Simulation summary

| formula | symmetry | case | theory | machine learning force field (MLFF) energy of nondissociative H2O adsorption at MLFF-relaxed geometries [eV] |
|---|---|---|---|---|
| orthorhombic Sc3SiB6 | Pmma | (001) face | PET-MAD | -0.54 |
| LiCo6Ge6 | P6/mmm | (10-11) surface | PET-MAD | -0.77 |